## ThRu2Si2 [I4/mmm, no. 139]
r2SCAN results
formation energy: -0.99 eV/atom

## FeSb (iron monoantimonide) [Cmcm, no. 63]
r2SCAN results
formation energy: 0.09 eV/atom
expt.: FeSb (P63/mmc): formation enthalpy = -10 kJ/mol (298 K)

## RbCaBi2O6 [Pmc21, no. 26]
r2SCAN results
formation energy: -1.61 eV/atom

## LaRh6GaGe3 [P-6m2]
r2SCAN results
formation energy: -0.76 eV/atom

## CaScRh2 [Fm-3m]
PBE results
formation energy: -0.60 eV/atom

## BaNiSn3 [I4mm]
PBE results
formation energy: -0.48 eV/atom

## Hf2Te [C2/m]
r2SCAN+rVV10 results
formation energy: -0.48 eV/atom

## NiPdBi2 [P-3m1, no. 164]
r2SCAN results
formation energy: -0.13 eV/atom

## KVO3·H2O [P21, no. 4]
r2SCAN results
formation energy: -1.96 eV/atom

## LuTa7Rh2 [P4/mmm, no. 123]
r2SCAN results
formation energy: -0.31 eV/atom

## Sm3Lu6Pd6H [R3], no spin
r2SCAN results
formation energy: -0.74 eV/atom

## BiCdSbO6 [P312, no. 149]
r2SCAN results
formation energy: -1.25 eV/atom